activated complex through which NbI₅ and BCl₃ exchange ligands in the gas phase to form NbClI₄ and BCl₂I, singlet path, step 2 of 2 / ωB97X-D3(BJ) / Nb-I distance (bond that the reaction breaks) 2.99 Å / Nb-I Mayer bond order (bond that the reaction breaks) 0.55 / B-Cl distance (bond that the reaction breaks) 2.47 Å / B-Cl Mayer bond order (bond that the reaction breaks) 0.29 / Nb-Cl distance (bond that the reaction forms) 2.40 Å / Nb-Cl Mayer bond order (bond that the reaction forms) 0.89
4H-SiC with SiO₂ films on its polar faces (model 3), added P atom (bonded to 3 C at 1.89 to 1.92 Å; 0.5 Å into the 4H-SiC from the interface at the Si face (0001) of 4H-SiC) at a Si dangling bond (backed by three C) with P in place of the Si (charge 0; 0.5 Å into the 4H-SiC from the interface at the Si face (0001) of 4H-SiC) in a stack / HSE06 ΔSCF (remark: atoms' shifts narrowly missed their lab check; one small model of the interface) / core-level P 2p3/2 binding energy (from the valence band maximum of 4H-SiC, calibrated to one measured line) 128.59 eV
InP, C–C defect pair (CP–CP), in its lowest form at each charge / DFT-r2SCAN (remark: the pair may not be bound) / lowest principal value of the elastic dipole (positive if it expands the crystal) (charge -2, Fermi level at the valence band top) -19.4 eV / middle principal value of the elastic dipole (positive if it expands the crystal) (charge -2, Fermi level at the valence band top) -17.9 eV / highest principal value of the elastic dipole (positive if it expands the crystal) (charge -2, Fermi level at the valence band top) -17.8 eV
Aurivillius-phase Bi₂O₉SrTa₂ (Cmc2₁), As-on-Ta substitution (AsTa) / r2SCAN with HSE06 band edges (remark: a further charge may be stable) / highest stable charge 1 e / lowest stable charge -2 e